DFT results

Within DFT (r2SCAN), tetragonal SnNi₉Mn₂ (space group No. 123) is found to have a states at Fermi level with spin-orbit coupling of 0.52 per eV per atom.